Simulation summary

formula; system; method; remark; O-H stretching frequency in the harmonic approximation [cm-1]; d_O-H [Å]; QTAIM charge of H [e]
H interstitial in low-density amorphous InGaZnO4 (4.75 g/cm³); defect charge +1, hydroxyl bridging Ga and Zn via its O, with bonds of 1.84 and 1.93 Å respectively, H to next O 2.21 Å; r²SCAN; "a learned potential made the glass; this method's wavenumbers just missed their lab check"; 3578; 0.975; 0.62
interstitial H in amorphous In-Zn oxide (In:Zn = 2:1); charge +1, as a hydroxyl whose O is bonded to Zn at 2.14 Å, In at 2.17 Å, In at 2.22 Å, with the next O 2.07 Å from H; r²SCAN; "a learned potential made the glass; this method's wavenumbers just missed their lab check"; 3475; 0.980; 0.61
interstitial H in amorphous In-Ga-Zn oxide (In:Ga:Zn = 2:2:1); charge -1, as a hydroxyl whose O is bonded to Zn at 1.91 Å, Ga at 1.98 Å, Zn at 2.46 Å, with the next O 1.62 Å from H; r²SCAN; "a learned potential made the glass; this method's wavenumbers just missed their lab check"; 3054; 0.995; 0.61
interstitial H in amorphous In-Ga-Zn oxide (In:Ga:Zn = 5:1:3); charge +1, as a hydroxyl whose O is bonded to Ga at 1.90 Å, Zn at 1.99 Å, with the next O 2.49 Å from H; r²SCAN; "a learned potential made the glass; this method's wavenumbers just missed their lab check"; 3721; 0.966; 0.59